- (NH2 + H)/Si(100)-(2×1) at one pair per dimer with all NH2 along the same edge of the row, reaction N-H* + BCl3 → N-BCl2* + HCl (first ligand exchange), computational cell spanning 1.18 nm^2: r2SCAN+rVV10 (remark: not checked against measurements) reactant adsorption energy (negative if bound) -1.48 eV, E(separated products) − E(separated reactants) -0.61 eV, energy of reaction with all products still adsorbed, relative to the isolated reactants -1.43 eV, desorption energy E_des of the gaseous product 0.81 eV